Simulation summary

## Sn2TeSe6 (C2/m), Al replacing Sn
DFT-HSE06 results
(0/1-) charge transition level above the VBM: 0.01 eV
(0/1-) charge transition level below the CBM: 0.58 eV

## HgBeS2 (I-42d), S self-interstitial, optimal growth conditions for forming the defect
r2SCAN with HSE06 band edges results
energy of formation for net charge +4 with the electron chemical potential at the VBM: 1.21 eV
energy of formation for net charge +3 with the electron chemical potential at the VBM: 1.01 eV
energy of formation for net charge +2 with the electron chemical potential at the VBM: 0.82 eV
energy of formation for net charge +1 with the electron chemical potential at the VBM: 1.31 eV
energy of formation for net charge 0 with the electron chemical potential at the VBM: 2.25 eV
energy of formation for net charge -1 with the electron chemical potential at the VBM: 5.35 eV

## rutile germanium(IV) oxide (P4_2/mnm), complex formed by Si replacing Ge and a vacant Ge site
PBE0 results
remark: the host may rearrange around Si_Ge–v_Ge(0); Si_Ge–v_Ge can rearrange into a lower defect
(0/2-) charge transition level above the VBM: 2.00 eV

## HfCrP (Pnma)
DFT-r2SCAN results
V/N: 15 Å³/atom

## V3Ni (Pm-3n), gold dissolved at low concentration
DFT-r2SCAN results
remark: it replaces Ni
heat of solution ΔH_sol at the solubility limit: 0.32 eV
ΔV: 8.0 Å³ per solute atom

## SrF2, F migration by the vacancy mechanism, fluorite-type, charge +1
DFT-HSE06 results
barrier height for a single migration step of 2.90 Å (shortest jump length): 0.32 eV

## ordered Hf0.5Zr0.5O2 (Pc), complex formed by Ga replacing Hf and Ta replacing Hf, ordered alloy phase
DFT-r2SCAN results
remark: some electrons of Ga_Hf–Ta_Hf(-4) may be the host's own; some electrons of Ga_Hf–Ta_Hf(-5) may be the host's own; Ga_Hf–Ta_Hf(-5) may not be converged; the host may rearrange around Ga_Hf–Ta_Hf(-5); the host may rearrange around Ga_Hf–Ta_Hf(-4)
(4-/5-) charge transition level above the VBM: 4.71 eV

## rhombohedral LaGaO3 (R-3c), (10-14) surface, ending in O over LaGaO
DFT-r2SCAN results
O surface-atom displacement along the outward normal, referenced to the slab center: -0.21 Å

## PtSbS (110) (P2_13), outermost layer S, subsurface Pt2SbS
DFT-r2SCAN results
work function: 5.2 eV

## strontium magnesium molybdenum oxide (Sr2MgMoO6) (I4/m), F replacing O, Wyckoff position 8h (0.22, 0.29, 0), at the chemical potential limit most favourable to the defect
r2SCAN with HSE06 band edges results
remark: further charges may be stable
energy of formation for net charge +1 with the electron chemical potential at the VBM: -2.71 eV
energy of formation for net charge 0 with the electron chemical potential at the VBM: 0.17 eV

## MnCr2Se4 (C2/m), (20-1) surface, ending in Se over Cr, from the bulk band edges
DFT-HSE06 results
ionization potential: 5.7 eV

## SrY2Si3O10 (P-1), interstitial H
DFT-HSE06 results
(1+/1-) charge transition level above the VBM: 4.55 eV
(1+/1-) charge transition level below the CBM: 2.26 eV